r2SCAN+rVV10 run on InZn2NaTe4 (I-42m, tetragonal) finished: volume = 32.4 A^3/atom
r2SCAN+rVV10 run on CeInSb2 (C2221) finished: K_0 = 58 GPa